{"compound": "H-terminated Si(110) (apart from the reaction site)", "system": "band of the antisymmetric Si-H stretch of SiH3 bonded to Si (one mode per cell) at the reacting site after the step Si2H6(g) → Si2H5* + H* (at two bonded surface atoms (bare Si and bare Si)), 1.3 nm² cell", "method": "rev-vdW-DF2", "remark": "the product may have lower forms", "average length of the stretching bonds [Å]": 1.495}
{"compound": "Ge(100)-(2×1) with 0.5 ML OH and 0.5 ML H (one of each on every dimer, OH all on one side of the row)", "system": "band of the Ge-O stretch of O bonded to Ge and Hf (mixed with the Hf-O stretch of O bonded to Ge and Hf; one mode per cell) at the reacting site after the step O-H* + HfCl4 → O-HfCl3* + HCl, 1.3 nm² cell", "method": "rev-vdW-DF2", "remark": "the product may have lower forms", "average length of the stretching bonds [Å]": 1.821}
{"compound": "a-Ta2O5 with 4.7 surface OH sites per nm²", "system": "band of the O-H stretch of OH bonded to Ta (3 modes per cell), 1.3 nm² cell", "method": "PBEsol", "remark": "one small patch, and a learned potential made the glass", "average length of the stretching bonds [Å]": 0.971}
{"compound": "hydroxylated α-Al2O3(0001) with a bridging OH density of 15.3 nm⁻²", "system": "band of the C-H stretch of CH bonded to two C and Hf (the lower in wavenumber of 2 such; one mode per cell) at the reacting site after the step O-H* + Hf(MeCp)2Me(OMe) → O-Hf(MeCp)2(OMe)* + CH4, 1.4 nm² cell", "method": "PBEsol", "remark": "the product may have lower forms", "average length of the stretching bonds [Å]": 1.101}
{"compound": "a-SiO2 with 4.1 surface OH sites per nm²", "system": "band of the O-H stretch of hydrogen-bonded OH bonded to Si (the lower in wavenumber of 2 such; one mode per cell) at the reacting site before the step O-H* + SiH3(NiPr2) → O-SiH3* + HNiPr2, 1.5 nm² cell", "method": "PBEsol", "remark": "one small patch, and a learned potential made the glass", "average length of the stretching bonds [Å]": 0.993}
{"compound": "AlN(0001) with a full mixed monolayer on the first-layer Al atoms (75% OH, 25% H2O)", "system": "band of the O-H stretch of hydrogen-bonded OH2 bonded to Al (the 2nd highest in wavenumber of 6 such; one mode per cell), 1.0 nm² cell", "method": "PBEsol", "remark": "the slab has an unscreened polarization field", "average length of the stretching bonds [Å]": 1.027}
{"compound": "β-phase Si3N4 (0001) surface with areal densities of 6.0 NH2/nm² and 6.0 NH/nm²", "system": "band of the free N-H stretch of hydrogen-bonded NH2 bonded to Hf and Si (one mode per cell) at the reacting site after the step N-H* + Hf(OMe)4 → N-Hf(OMe)3* + MeOH, 1.5 nm² cell", "method": "PBEsol", "remark": "the product may have lower forms", "average length of the stretching bonds [Å]": 1.027}
{"compound": "bare ruthenium (0001) substrate", "system": "band of the antisymmetric N-H stretch of NH2 bonded to two Ru (one mode per cell) at the reacting site after the step NH3 → NH2* + H* (NH3 dissociates at a bond to H), 1.0 nm² cell", "method": "rev-vdW-DF2", "remark": "the product may have lower forms", "average length of the stretching bonds [Å]": 1.027}